Calculated properties

| compound | space group | system | theory | surface energy [J/m2] |
|---|---|---|---|---|
| NbW₄Mo (100) surface | C2/m | 11.7-Å-thick slab | PET-OMAD-S (machine-learned potential) | 3.6 |